DFT results

LiRuC2O6 (R-3) / HSE06 / net moment: 0.1 μB per atom
Fe3As2O8 (No. 2) / r2SCAN+rVV10 (remark: doubtful: it includes the strain energy of another functional's geometry) / energy of formation: -1.4 eV per atom